Simulation summary

Formula & Symmetry & Case & Functional & Result & experiment \\
\hline
Ta2Fe & I4/mcm & - & r2SCAN & density 14.73 g/cm³; energy above competing phases 58 meV/atom; cohesive energy 6.87 eV/atom; states at Fermi level 0.80 per eV per atom & - \\
LuBiTeO6 & P-31c & - & PBE & formation energy -1.75 eV/atom & - \\
Fe3TiO6 & P-1 & transition: Néel & PBE+U linear response, mean field & mean-field Néel temperature by linear response 541 K & - \\
MnCuAl5 & Cmc21 & double counting: fixed, kelvin: 600 & PBEsol+DMFT at 600 K with a fixed double counting, paramagnetic & paramagnet's gap by DMFT 0.0 eV; mass enhancement by DMFT 1.6; electronic heat capacity coefficient γ by DMFT, per formula unit 24.8 mJ/(mol K²); paramagnet's largest lasting local moment along one axis by DMFT 0.8 μB; largest instantaneous local moment along one axis by DMFT 2.03 μB & - \\
La2Au3Al5 & Ibam & - & r2SCAN & density 8.03 g/cm³; energy above competing phases -3 meV/atom; cohesive energy 4.39 eV/atom; states at Fermi level 0.44 per eV per atom & - \\
U9C3P2S4 & P-3m1 & - & r2SCAN & volume 20.1 Å³/atom & - \\
YSb3Se6 & R3m & - & r2SCAN+D4 & formation energy -0.72 eV/atom & - \\
beta-VO(PO4) & Pnma & - & r2SCAN+U & formation energy -2.40 eV/atom & VO(PO4) (phase not stated): formation enthalpy -1658.5 kJ/mol (298 K) \\